We ran r2SCAN+rVV10 on the B(Ge) defect (site 2 of 3) in SnGe3Te4 (Pm, no. 6) (1 in 12) and found that its total spin magnetic moment of the cell is 1 μB and its largest single-site spin moment (m_max) is 0.407 μB.
When Fe4Te3SeS4 (Cm) is calculated with r²SCAN, the enthalpy of formation is -0.17 eV atom⁻¹.
When Ti4Co3Pd(11-20) surface (R-3m, no. 166) (4.2 Å film) is calculated with r²SCAN (remark: doubtful), the net spin moment is 0.09 μB/atom.
When a neutral Ag vacancy in AgTeF6 (Fm-3m) (32-atom cell) is calculated with LDA, the D(E) averaged from about 0.4 eV below to about 0.4 eV above EF is 0.185 states/eV per atom.
When SrCoIrGe2 (F222, no. 22) is calculated with r²SCAN, the a-axis lattice constant is 5.800 Å, the unit-cell parameter b is 5.801 Å, the c is 10.91 Å, the mass density is 8.757 g/cm³, the mean nearest-neighbor separation is 2.574 Å and the Co–neighbour distance averaged over the 4 closest atoms is 2.404 Å.
We ran OFR2 on the O(F) defect (2-fold site) in PdAgF4 (C2/c, no. 15) (1 in 16) and found that its D(E) averaged from about 0.4 eV below to about 0.4 eV above EF is 0.416 states/eV per atom.
We ran HISS on the (001) surface of FeCo2 (C2/m) (15.8 Å film) and found that its computed bandgap energy is 0.00 eV.
We ran r²SCAN on AgPSe(100) surface (Pnma, no. 62) (18.4 Å film) and found that its computed bandgap energy is 0.00 eV.
When the neutral V(Sn) defect in UPdSn (P6_3/mmc, no. 194) (36-atom cell, from the pure elements) is calculated with r²SCAN, the formation energy is 2.00 eV.
We ran PBEsol+U on Na5NpO6 (C2/m, no. 12) and found that its computed widest band gap in the vicinity of the Fermi level is 2.711 eV and its computed E_LUMO − E_HOMO is 2.711 eV.
We ran PBEsol on Cd substituting for Zn (site 1 of 5) in HgZn5S4Se2 (P1) (1 in 10) and found that its a-axis lattice constant is 3.915 Å, its unit-cell parameter b is 6.477 Å, its c is 10.43 Å, its average of the 4 shortest interatomic distances from the doping site is 2.520 Å and its change in average atomic volume is 2.195 %.
When a neutral Y interstitial in SrCa2YPt (P4/mmm) (30-atom cell, from the pure elements) is calculated with r2SCAN+D3(BJ)-ATM (remark: doubtful: it includes the strain energy of another functional's geometry), the formation energy is 0.38 eV.
When the neutral W(Mo) defect in W2MoN3 (C2, no. 5) (36-atom cell) is calculated with PBEsol, the D(E) averaged from about 0.4 eV below to about 0.4 eV above EF is 0.524 states/eV per atom.
We ran HSE06+D3(BJ) on a neutral I vacancy (site 1 of 2) in NbOBrI2 (C2) (30-atom cell) (remark: doubtful: differences from other cells or methods may come from unequal k-meshes, smearings or other settings) and found that its largest single-site spin moment (m_max) is 0.241 μB.
We ran HSE06 on the (11-20) surface of Ni3Cu (R-3m) (6.2 Å film) (remark: doubtful) and found that its electron work function is 4.18 eV.
When a 2D sheet of WMo2Se3Te3 is calculated with sX-LDA (remark: doubtful), the ionization energy is 5.18 eV.